| crystal | symmetry | case | method | result |
|---|---|---|---|---|
| WMn2Pt | P4/mmm | +1.6% uniaxial strain along [110] | PET-OMat-S (machine-learned potential) | energy relative to the unstrained cell 1.562 meV/atom; uniaxial stress, positive in tension 2.412 GPa |
| Ca4TeSBr2 | P2/m | - | GGA-PBEsol | volume 26 Å³/atom |